Calculations on NaGaSe2O6 [Pnma] with r2SCAN yield a V_zz(Na) of 0.31 ×10²¹ V/m², an electric field gradient asymmetry η at the sodium nucleus of 0.71, a Na quadrupolar coupling magnitude of 0.768 MHz, a position of the highest-frequency peak in the sodium NQR spectrum of 0.415 MHz, a V_zz(Ga) of -2.59 ×10²¹ V/m² and an electric field gradient asymmetry η at the gallium nucleus of 0.02.

Calculations on Mn2CuCaBa2F14 [C2/c] with r2SCAN+U yield a V/N of 13.7 Å3/atom.

Calculations on V4SiTe4 [Pbam] with r2SCAN+rVV10 yield a heat of formation of -0.54 eV/atom.

Calculations on FeAt2 [Ibam] with r2SCAN+rVV10 yield a shortest Fe–At distance of 2.70 Å.

With r2SCAN, we obtain for Fe6MnGe6 [Immm] a heat of formation of -0.04 eV/atom.

With r2SCAN, we obtain for Pd3BaTe2 [C2/m] a heat of formation of -0.79 eV/atom.

With r2SCAN, we obtain for MoK2H7 [C2/c] a Bader volume averaged over K sites of 19.4 Å³, a Bader volume averaged over Mo sites of 12.8 Å³ and a Bader volume averaged over H sites of 8.3 Å³.

With r2SCAN, we obtain for Zr7Sr2O16 [R-3] a K_0 of 187 GPa.

Calculations on GaPt2Y [P63/mmc] with r2SCAN yield a V_zz(Y) of -4.43 ×10²¹ V/m², an electric field gradient asymmetry η at the yttrium nucleus of 0.00, a V_zz(Ga) of 8.27 ×10²¹ V/m², an electric field gradient asymmetry η at the gallium nucleus of 0.00, a Ga quadrupolar coupling magnitude of 34.2 MHz and a position of the highest-frequency peak in the gallium NQR spectrum of 17.1 MHz.

With r2SCAN, we obtain for Al4Au3IrY2 [P-4m2] an occupation n_3p per Al atom of 2.4 and an occupied Al 3p band centre relative to E_F of -3.48 eV.

With r2SCAN, we obtain for RbKReF6 [P-31c] a m* of holes parallel to the (001) plane of 47 m0 and a m_h* along c of 24 m0.

Calculations on Y2CoRuO6 [P21/c] with r2SCAN+U yield a V_zz(Ru) of 13.1 ×10²¹ V/m², an electric field gradient asymmetry η at the ruthenium nucleus of 0.31, a Ru quadrupolar coupling magnitude of 146 MHz and a position of the highest-frequency peak in the ruthenium NQR spectrum of 43.0 MHz.

With r2SCAN, we obtain for CaNiSb [Pnma] an elastic tensor component C44 of 57.1 GPa, an elastic tensor component C55 of 46.1 GPa and an elastic tensor component C66 of 41.5 GPa.

With r2SCAN+rVV10, we obtain for ordered TlI0.2Br0.8 [I4/mmm] a heat of formation of -0.87 eV/atom.

With r2SCAN, we obtain for PdSe2 (palladium diselenide) [Pnnm] a width of the energy range where the principal components of Re ε differ in sign of 0.00 eV and an interband ε_2 averaged over 800–2500 nm of 20.

With r2SCAN+U shifted to the HSE06 gap, we obtain for TaTiFeO6 [P42nm] a real part of the refractive index at 589 nm with the electric field perpendicular to c of 2.37 and a RI at 589 nm (along c) of 2.50.

With r2SCAN, we obtain for Mn4ZrP2 [P42/mnm] a V_zz(Zr) of 0.98 ×10²¹ V/m², an electric field gradient asymmetry η at the zirconium nucleus of 0.36, a Zr quadrupolar coupling magnitude of 4.17 MHz, a position of the highest-frequency peak in the zirconium NQR spectrum of 1.22 MHz, a V_zz(Mn) of -3.23 ×10²¹ V/m² and an electric field gradient asymmetry η at the manganese nucleus of 0.24.

Calculations on C8H8K2O8Zn [C2/c] with r2SCAN+rVV10 yield an electron effective mass m_e* at 11° from a of 2.0 m0 and a conduction-band effective mass at 11° from the normal to the (001) plane of 7.9 m0.

Calculations on Ba(OH)I·4H2O [P-1] with r2SCAN+rVV10 yield a V_zz(Ba) of 8.75 ×10²¹ V/m², an electric field gradient asymmetry η at the barium nucleus of 0.29, a Ba quadrupolar coupling magnitude of 49.9 MHz, a position of the highest-frequency peak in the barium NQR spectrum of 25.3 MHz, a V_zz(I) of 4.88 ×10²¹ V/m² and an electric field gradient asymmetry η at the iodine nucleus of 0.72.

Calculations on Na2HI [P4/nmm] with r2SCAN shifted to the HSE06 gap yield a zero-frequency electronic refractive index of 1.79, an ε_∞ of 3.22, a n(589 nm) of 1.84, a Δn (long-wavelength limit) of 0.003, an optical birefringence at 589 nm of 0.005 and an Abbe's number of 23.

With r2SCAN, we obtain for RhCoFe2 [P4/mmm] a plasma energy of 5.81 eV, a Fermi velocity v_F (rms) of 4.92 ×10⁵ m/s, a figure of merit ρ_0λ of 9.83 ×10⁻¹⁶ Ω m², a lowest Drude plasma frequency of 5.60 eV, a largest intraband plasma frequency of 6.19 eV and a figure of merit ρλ along the optimal transport axis of 9.82 ×10⁻¹⁶ Ω m².

Calculations on Nb4Ti2C3S3 [C2/c] with r2SCAN yield a V/N of 13.4 Å3/atom.

Calculations on Ba8Sn2P [C2/m] with r2SCAN yield a heat of formation of -0.64 eV/atom.

With r2SCAN+rVV10, we obtain for InSr3O [P63/mmc] a density of states at the Fermi energy of 0.41 per eV per atom.

With r2SCAN+U, we obtain for Cr4O3F9 [P1] a heat of formation of -2.59 eV/atom.

Calculations on MoSi2-type CuHf2 [I4/mmm] with r2SCAN yield an absorptive part of the interband relative permittivity at 0.5 eV of 62, an absorptive part of the interband relative permittivity at 0.75 eV of 43, an absorptive part of the interband relative permittivity at 1 eV of 39, an absorptive part of the interband relative permittivity at 1.25 eV of 30, an absorptive part of the interband relative permittivity at 1.5 eV of 25 and an absorptive part of the interband relative permittivity at 2 eV of 18.

Calculations on PdLu2O4 [Cmce] with HSE06 yield a calculated band gap of 2.08 eV.

With r2SCAN+U, we obtain for HgCuBa2TlO5 [I4mm] a density of states at the Fermi energy of 0.16 per eV per atom.

With r2SCAN, we obtain for SrAu2Sb [Cmcm] a Bader volume averaged over Sr sites of 18.4 Å³, a Bader volume averaged over Au sites of 26.1 Å³ and a Bader volume averaged over Sb sites of 26.3 Å³.

With HSE06, we obtain for GaGeAt [Cmcm] a calculated E_g (direct) of 0.37 eV, a calculated SOC-corrected band gap of 0.18 eV and a calculated E_g^dir (with SOC) of 0.18 eV.

Calculations on Rb3AlSb2 [Ibam] with r2SCAN + spin-orbit coupling yield a spin-splitting energy ΔE (VB) of 0.00 meV, a linear-in-k valence-band spin-splitting parameter of 0.00 eV Å, a spin-splitting energy ΔE (CB) of 0.00 meV and a spin-splitting parameter α of the conduction band of 0.00 eV Å.

Calculations on Zn3CuMg2 [P63/mmc] with r2SCAN yield an average QTAIM charge of Mg of 1.56 e, an average QTAIM charge of Cu of -1.02 e and an average QTAIM charge of Zn of -0.70 e.